crystal	symmetry	case	method	remark	defect formation energy [eV]
RbTl2InBr4	P2/m, monoclinic	neutral thallium vacancy (site 2 of 2), pure-element reservoirs, 32-atom supercell	mBEEF	doubtful: it includes the strain energy of another functional's geometry	1.6
RhPd3Te6	R3, rhombohedral	neutral hydrogen at an interstitial site, pure-element reservoirs, 30-atom supercell	TM	doubtful: it includes the strain energy of another functional's geometry	0.5
YSc2Rh3	P4/mmm, tetragonal	neutral scandium antisite on the yttrium site, pure-element reservoirs, 24-atom supercell	optPBE-vdW	doubtful: it includes the strain energy of another functional's geometry	-0.4
Ti3TaRu4	P4/mmm	neutral Ta vacancy, 32-atom cell, from the pure elements	BLYP	doubtful: it includes the strain energy of another functional's geometry	0.4
Y2I3	C2/m, monoclinic	neutral yttrium vacancy (9-fold site), supercell of 30 atoms, under iodine-rich conditions	rVV10	-	-1.8
Sr3SeTe2	P-3m1, trigonal	neutral interstitial selenium, pure-element reservoirs, 24-atom supercell	r2SCAN	-	1.2
MgCuAs	Pnma, orthorhombic	neutral magnesium vacancy (8-fold site), pure-element reservoirs, 48-atom supercell	r2SCAN	doubtful	1.0
TaWS2Se2	P3m1, trigonal	neutral selenium vacancy (next to 3 Ta), pure-element reservoirs, 24-atom supercell	r²SCAN+D3(BJ)	-	2.4
Pt3Cu2Al10	C2/m, monoclinic	neutral aluminum antisite on the platinum site (site 1 of 2), pure-element reservoirs, 45-atom supercell	BLYP	doubtful: it includes the strain energy of another functional's geometry	3.0
Pb3Hf2TiO9	P3m1, trigonal	neutral titanium antisite on the lead site (site 1 of 3), pure-element reservoirs, 30-atom supercell	rSCAN	doubtful: it includes the strain energy of another functional's geometry	-0.3
Pd7BiAs2	Fmmm, orthorhombic	neutral palladium vacancy (12-fold site), pure-element reservoirs, 30-atom supercell	PBEsol	-	0.9
La4Pt3Au	Pmm2, orthorhombic	neutral gold antisite on the lanthanum site (next to 7 Pt), pure-element reservoirs, 32-atom supercell	r²SCAN+SOC	doubtful: it includes the strain energy of another functional's geometry	2.0
ordered InP0.125As0.875	Pm, monoclinic	neutral arsenic vacancy (site 5 of 7), pure-element reservoirs, 32-atom supercell	HSE06	doubtful: it includes the strain energy of another functional's geometry	2.8
TaMo4	I4/mmm	neutral Ta vacancy, 25-atom cell, Ta-rich	r2SCAN	-	4.7
Ir2RhCo4Ni	P4/mmm	neutral Rh-on-Ir antisite (next to 8 Co and 4 Ni), 32-atom cell, from the pure elements	r2SCAN	doubtful	-0.1
NbRhNi4	F-43m, cubic	neutral niobium vacancy, pure-element reservoirs, 24-atom supercell	r2SCAN	-	4.8
YInSe3	P3m1, trigonal	neutral indium vacancy, pure-element reservoirs, 35-atom supercell	r²SCAN+D3(BJ)-ATM	doubtful: it includes the strain energy of another functional's geometry	4.3
Ca4NBiSe	Cmcm	neutral Bi-on-Se antisite, 28-atom cell, from the pure elements	r²SCAN+SOC	doubtful: it includes the strain energy of another functional's geometry	2.4
La2AuAl7	P4mm, tetragonal	neutral lanthanum vacancy (next to 16 Al), pure-element reservoirs, 40-atom supercell	r2SCAN	-	3.7
Pd7Al	Fm-3m	neutral Pd-on-Al antisite, 32-atom cell, Al-rich	r2SCAN	doubtful	2.7
Ti9ZnIn2	P4/mmm, tetragonal	neutral oxygen at an interstitial site, pure-element reservoirs, 24-atom supercell	PBEsol	-	-5.8
La3ZnO	Imma, orthorhombic	neutral oxygen vacancy, pure-element reservoirs, 30-atom supercell	TM	doubtful: it includes the strain energy of another functional's geometry	6.8
Sc3In3Ga2N8	Cm, monoclinic	neutral indium antisite on the gallium site (5-fold site), pure-element reservoirs, 48-atom supercell	PET-OMAD-S (machine-learned potential)	-	0.6
Ag2Cu3Al2	R3m	neutral Cu vacancy (next to 3 Al and 9 Cu), 28-atom cell, from the pure elements	r2SCAN	-	1.1